Simulation summary

wurtzite AlN (P63mc), Mg on Al's site next to Mg on Al's site, charge -1, spin 1/2, about Cs symmetry, nucleus: N with 3 Al at 1.84 to 1.87 Å and 1 Mg at 2.01 Å, 3.23 Å from the atom with the most spin, mean of 2 alike by HSE → ¹⁴N HFC principal value Aii (lowest in magnitude) 0.04 MHz, intermediate-magnitude principal value of the ¹⁴N hyperfine tensor 0.05 MHz, A(¹⁴N) principal value (largest in magnitude) 6.46 MHz, core-polarization correction to the ¹⁴N Fermi-contact hyperfine coupling -2.02 MHz
disilicon dinitride oxide (Si2N2O) (No. 36), cobalt replacing silicon (CoSi), charge 0, spin 5/2, about C1 symmetry, nucleus: N with 2 Si at 1.70 to 1.71 Å and 1 Co at 1.83 Å, 1.83 Å from the atom with the most spin by HSE → ¹⁴N HFC principal value Aii (lowest in magnitude) 5.58 MHz, intermediate-magnitude principal value of the ¹⁴N hyperfine tensor 10.6 MHz, A(¹⁴N) principal value (largest in magnitude) 11.7 MHz, core-polarization correction to the ¹⁴N Fermi-contact hyperfine coupling -3.62 MHz